With r2SCAN+U+rVV10, we obtain for MoCl₃ (P-31c) a bulk modulus of 19 GPa.
With r2SCAN with spin–orbit coupling, we obtain for (NH₄)₂(N₂H₆)(SO₄)₂ (P-1) a valence-band spin splitting of 0.00 meV, a valence-band spin-splitting constant of 0.00 eV Å, an energy separation of the spin-split conduction bands of 0.00 meV and a conduction band spin splitting parameter αc of 0.00 eV Å.
With r2SCAN, we obtain for PbTiO₃ (Cc) a heat of formation of -2.46 eV per atom. In experiments on PbTiO3 (tetragonal, P4mm), the formation enthalpy is -1145.2 kJ/mol (298 K).
With r2SCAN+rVV10, we obtain for KSn₃Cl₇ (C2/m) a splitting of the top two valence bands of 0.18 eV.
Calculations on MgCo₂B₂ (Fddd) with r2SCAN yield an Im ε_inter at ħω = 3 eV of 13 and an Im ε_inter at ħω = 5 eV of 8.0.
With r2SCAN+rVV10, we obtain for BaCa₂BiAs (P4mm) a volume of 39.9 Å³ per atom.
Calculations on Ba₃MgZn₂ (P4/mmm) with r2SCAN yield a shear modulus of elasticity of 14.0 GPa, an elastic modulus of 34.2 GPa, a ν of 0.22, a density of 4.31 g cm⁻³, a K of 20.3 GPa and a universal anisotropy index A^U of 0.40.
Calculations on TlMnCr2O8 (C2/m) with r2SCAN+U yield a heat of formation of -1.68 eV per atom.
With r2SCAN, we obtain for Na₂PtH₄ (I4/mmm) a ratio of bulk to shear moduli (K/G) of 1.82, a compressional wave velocity of 3.15 km/s, a transverse sound velocity of 1.77 km/s, an average sound velocity of 1.97 km/s, a TD of 251 K and a minimum lattice thermal conductivity of 0.68 W/m·K.
With r2SCAN+rVV10 shifted to the HSE06 gap, we obtain for Tl₂SiSeS₂ (P-1) a zero-frequency electronic refractive index of 2.63, an electronic part of the relative permittivity (εel) of 6.91, a n(589 nm) of 2.87, a double refraction at long wavelengths of 0.155, a birefringence at 589 nm of 0.217 and a threshold energy for direct absorption of 1 per micrometer of 2.77 eV.
Calculations on C₃₂H₃₀N₄O₄ (P-1) with r2SCAN+rVV10 yield an average QTAIM charge of C of 0.21 e, an average QTAIM charge of H of 0.10 e, an average QTAIM charge of O of -1.14 e and an average QTAIM charge of N of -1.31 e.
With r2SCAN, we obtain for Ca₂Ni₃Ga (P6₃/mmc) an average Bader volume per Ca atom of 12.9 Å^3, an average Bader volume per Ni atom of 17.6 Å^3 and an average Bader volume per Ga atom of 17.9 Å^3.
With r2SCAN, we obtain for Sm₅Nb₂O₁₂ (C2/m) (remark: 4f levels left out) an E_hull of 1 meV atom⁻¹, a density of 6.91 g cm⁻³ and a total magnetic moment without the 4f contribution of 0.00 μB per formula unit.
With r2SCAN, we obtain for Sr2AlSi2 (C2/m) a volume-normalised absorption cross-section of a small spherical particle in water over 400–700 nm of 13 μm²/μm³ and a volume-normalised absorption cross-section of a small spherical particle in water over 700–1350 nm of 9.6 μm²/μm³.
With r2SCAN, we obtain for β′-NbRu an average Bader volume per Nb atom of 13.3 Å^3 and an average Bader volume per Ru atom of 18.3 Å^3.
With r2SCAN, we obtain for Zr3Pt4Sb4 (I-42m) a shear modulus of elasticity of 53.0 GPa, an elastic modulus of 139 GPa, a ν of 0.31, a density of 10 g cm⁻³, a K of 123 GPa and a universal anisotropy index A^U of 0.13.
With r2SCAN, we obtain for Ac₂Ni₂In (Cmmm) an Ac 6d electron count per atom (filled states) of 2.3, a barycentre of the filled part of the Ac 6d band referenced to the Fermi energy of -2.30 eV, an Ac 5f electron count per atom (filled states) of 0.4, a barycentre of the filled part of the Ac 5f band referenced to the Fermi energy of -1.80 eV, a Ni 3d electron count per atom (filled states) of 8.9 and a barycentre of the filled part of the Ni 3d band referenced to the Fermi energy of -1.66 eV.
With r2SCAN+rVV10, we obtain for Gd(NH₃)Br₃ (P-1) a volume of 21.2 Å³ per atom.
With r2SCAN+rVV10, we obtain for C₁₀H₁₅ClCuN₂O₂S (P-1) an average Bader volume per Cl atom of 31.5 Å^3.
Calculations on ScCr2Al4 (I4/mmm) with r2SCAN yield a saturation magnetic polarisation Js of 0.013 T and a spin polarization at the Fermi level of -4 %.
Calculations on BaSn(SO₄)₂ (P-3) with r2SCAN yield a volume of 15.8 Å³ per atom.
Calculations on BaYGa₂ (P4/mmm) with r2SCAN yield a lightness in the CIE L*a*b* color space of 81, a CIELAB a* of -1, a colour coordinate b* of 5 and a CIELAB chroma C* of 5.
With r2SCAN, we obtain for Ni₁₄IrGe (Amm2) a density of electronic states at εF of 1.08 per eV per atom.
Calculations on CaZn₃Ga₂ (Immm) with r2SCAN yield a Zn 3d electron count per atom (filled states) of 10, a barycentre of the filled part of the Zn 3d band referenced to the Fermi energy of -7.49 eV, a Ga 4s electron count per atom (filled states) of 1.5, a barycentre of the filled part of the Ga 4s band referenced to the Fermi energy of -6.53 eV, a Ga 4p electron count per atom (filled states) of 3.4 and a barycentre of the filled part of the Ga 4p band referenced to the Fermi energy of -2.63 eV.